DFT results

crystal	space group	case	theory	calculated band gap [eV]
AgRhSe₂	R3m, #160	-	HSE06	0.67
Al₅As₃NSb	Cm, #8	-	AM05	0.00
ordered V₂Te₀.₅Se₀.₅	Imma, #74	-	rVV10	0.00
HgAl2	Fm-3m	-	HSE06	0.00
InNaSe₂	P3̄m1, #164	under biaxial strain of -2% in the (0001) plane	LDA	1.10
BaRuIrGe2	F222	-	HISS	0.00
AsCs₄Na₂P	P6̄m2, #187	-	M08-HX	2.14
TlPS3	Immm	on the lattice of CsPS3	revPBE0	3.72